First-principles data

Calculations on the P21/c monoclinic phase of ZrO2 with Sn dopants occupying 6.25% of cation sites (stress-free, one quasi-random Zr30Sn2O64 cell) with HSE06 (remark: not checked against measurements) yield a shortest edge of the pseudocubic cell of 5.148 Å, a middle edge of the pseudocubic cell of 5.181 Å and a longest edge of the pseudocubic cell of 5.338 Å. Calculations on antipolar orthorhombic (Pbca) HfO2 with Si on 6.25% of the cation sites (clamped to the polar phase's (111) plane at -3% biaxial strain, in its own lowest orientation, one quasi-random Hf30Si2O64 cell) with r²SCAN (remark: not checked against measurements) yield a shortest edge of the pseudocubic cell of 4.953 Å, a middle edge of the pseudocubic cell of 5.008 Å and a longest edge of the pseudocubic cell of 5.168 Å.